r2SCAN run on TaPt2(100) surface (#63) finished: WF = 5.40 eV
r2SCAN run on Pt2Zn(001) surface (#62) finished: WF = 4.94 eV
r2SCAN run on Pt2Ge5(20-1) surface (#15) finished: WF = 4.53 eV
r2SCAN run on MnIr2(110) surface (#63) finished: WF = 4.34 eV
r2SCAN run on L12 MgAg3(221) surface finished: WF = 4.11 eV
r2SCAN run on Mo2GaB2(100) surface (#127) finished: WF = 4.17 eV
r2SCAN run on Mo5SiAs2 (I4/mcm), (001) surface finished: WF = 4.38 eV
r2SCAN+rVV10 run on Sc4Si3Te(010) surface (#63) finished: WF = 3.90 eV
r2SCAN run on Ni2PtGa3(001) surface (#19), nonmagnetic calculation finished: WF = 4.42 eV
r2SCAN run on Ta10Ni2Rh3 (Pnnm), (201) surface, no spin finished: WF = 4.09 eV
r2SCAN run on Sc3Rh4Al(01-18) surface (#166) finished: WF = 4.10 eV
r2SCAN run on Zr3Bi(010) surface (#63) finished: WF = 3.36 eV
r2SCAN run on Y2PtSi6 (Cmce), (010) surface finished: WF = 4.23 eV
PBEsol run on ZrTiSi(001) surface (#139) finished: WF = 3.30 eV
r2SCAN run on Ru7IrO16 (Immm), (100) surface finished: WF = 5.66 eV
r2SCAN run on Ta2SiB2 (Pmmn), (001) surface finished: WF = 4.43 eV
r2SCAN run on LaVC2(001) surface (#62) finished: WF = 3.67 eV
PBEsol run on LaPdPt2(10-11) surface (#166) finished: WF = 3.24 eV
r2SCAN run on NaTi2Ta2N5 (C2/m), (30-1) surface finished: WF = 2.39 eV
r2SCAN run on Sc8ThGe2S8(001) surface (#63) finished: WF = 3.66 eV
r2SCAN run on Cu2AlO4(100) surface (#227) finished: WF = 6.30 eV
r2SCAN run on ZrOsP(20-21) surface (#189) finished: WF = 4.01 eV
r2SCAN run on Ta4Ir2N (Fd-3m), (100) surface finished: WF = 3.84 eV
r2SCAN run on Ni9SiTe2(001) surface (#115) finished: WF = 4.24 eV
r2SCAN+rVV10 run on TiNiAu(110) surface (#129), nonmagnetic calculation finished: WF = 4.69 eV
r2SCAN run on TlCu4S3 (P4/mmm), (102) surface finished: WF = 4.90 eV
r2SCAN+rVV10 run on CsZrTe2 (R-3m), (10-17) surface finished: WF = 2.38 eV
r2SCAN run on Au4Al3(110) surface (#139) finished: WF = 4.68 eV
r2SCAN run on Cu2SeS(111) surface (#115) finished: WF = 5.75 eV
r2SCAN run on YAlSi2 (P-3m1), (01-11) surface finished: WF = 3.90 eV
r2SCAN run on WPt3(20-1) surface (#12) finished: WF = 5.17 eV
r2SCAN run on Cu2CdGe3S8(100) surface (#3) finished: WF = 5.65 eV